First-principles data

compound	space group	case	theory	electron affinity [eV]	experiment
orthorhombic K4NaCl5	Immm	(010) slab, 9.2 Å film	PBEsol	1.31	-
monoclinic InGaAlN3	P2_1	(100) slab, 9.8 Å film	PBE0@PBE	3.43	-
SnBiSbTe4	-	sheet	PBEsol	4.48	-
monoclinic InGaAl2P4	Cm	(010) slab, 9.8 Å film	PBEsol	4.54	-
hexagonal Na3Sb	P63/mmc	(0001) surface, 18.9 Å film	r2SCAN	1.87	Na3Sb (P63/mmc): electron affinity = 2.1 eV
trigonal CaMg2Bi2	P-3m1	(0001) slab, 22.8 Å film	HSE06@PBE	2.75	-
monoclinic GaAlN2	Cm	(010) slab, 6.3 Å film	PBE0@PBE	2.94	-
karrooite (magnesium dititanate)	-	(001) slab, 5.1 Å film	PBE	3.29	-